## sphalerite-type cadmium telluride, Sn<sub>Cd</sub> center, charge state +2
r²SCAN results
average Bader charge of 4 Te atoms 2.8 Å from the defect center: -0.52 e
average Bader charge of 11 Cd atoms 4.7 Å from the defect center: 0.59 e